Calculated properties

| formula | case | functional | remark | result |
|---|---|---|---|---|
| SiCl$_{4}$ on bare tetragonal rutile GeO$_{2}$(110) | undissociated, 0.93 molecules/nm² | HSE06-D3//r2SCAN+rVV10 | not checked against measurements; depends on the slab's thickness; at best metastable, as a reacted form is lower in r2SCAN+rVV10 | E$_{ad}$ (negative values indicate attraction to the surface) -0.81 eV |
| acetic acid adsorbed on bare Si(100), with buckled dimers (p(2×2)) | coverage 0.85 per nm², intact | CCSD(T)-corrected RPA+rSE//r2SCAN+rVV10 | this method missed its lab check | E$_{ad}$ (negative values indicate attraction to the surface) -1.69 eV |
| 1,2,4-triazole adsorbed on amorphous Al2O3 with 7.2 OH per nm² | undissociated, 0.90 molecules/nm² | HSE06-D3//r2SCAN+rVV10 | not checked against measurements; one small patch, and a learned potential made the glass; the surface is metastable, as it has a lower form | E$_{ad}$ (negative values indicate attraction to the surface) -1.52 eV |
| W(CO)6 adsorbed on amorphous HfO2 with 6.7 OH per nm² | coverage 0.84 per nm², intact | HSE06-D3//r2SCAN+rVV10 | not checked against measurements; one small patch, and a learned potential made the glass | E$_{ad}$ (negative values indicate attraction to the surface) -1.00 eV |
| BF$_{3}$ on the pristine trigonal α-quartz SiO$_{2}$ (0001) surface closed by siloxane bridges | undissociated, 0.70 molecules/nm² | r2SCAN+rVV10 | not checked against measurements | E$_{ad}$ (negative values indicate attraction to the surface) -0.31 eV |
| AlH3(N(CH3)3) adsorbed on Al-terminated Al3Ta(110) precovered with 3.6 N(CH3)2 per nm² | 1.4 nm² of surface per periodic cell | optB88-vdW//rev-vdW-DF2 | the same calculation in rev-vdW-DF2 missed its lab check on clean surfaces; an adsorbed state may be short-lived | adsorption energy, with more negative values meaning stronger binding -0.68 eV |
| CH$_{2}$CO* on Ru(10-15) | - | r2SCAN+rVV10//rev-vdW-DF2 | the same calculation in rev-vdW-DF2 missed its lab check | adsorption energy, with more negative values meaning stronger binding -2.70 eV; E$_{form}$ (ref. CH$_{4}$(g), H$_{2}$O(g), H$_{2}$(g)) 1.59 eV |
| adsorbed SiF$_{4}$ on Mo(321) with preadsorbed Si at 16.2 atoms/nm² | 1.11 nm² of surface per periodic cell | RPBE//rev-vdW-DF2 | the same calculation in rev-vdW-DF2 missed its lab check on clean surfaces | adsorption energy, with more negative values meaning stronger binding 0.12 eV; ΔE$_{ads}$ relative to the clean surface (positive = weaker adsorption) -0.01 eV |